Rb2PbCl4 [C2/m, #12] by LDA (remark: doubtful: it includes the strain energy of another functional's geometry) → E_form -1.77 eV atom⁻¹